Simulation summary

Crystal; Symmetry; Method; Remark; ΔEf [eV per atom]; measured
rhombohedral RbBrCl2; R-3m; HSE06; -; -1.10; RbBrCl2 (phase not stated): formation enthalpy -116.2 kcal/mol, or -1.26 eV/atom (298 K)
orthorhombic HfNb3Sn2; Amm2; LAK; doubtful: it includes the strain energy of another functional's geometry; -0.14; -
Cs2ZrSe3; Cmcm; HSE06; -; -1.56; -
monoclinic Ba3Ca3SeS5; Cm; r2SCAN; -; -2.39; -